Compound; Space group; Theory; E_f [eV atom⁻¹]
HfZrMo3W; #160; SevenNet-0 (machine-learned potential); -0.26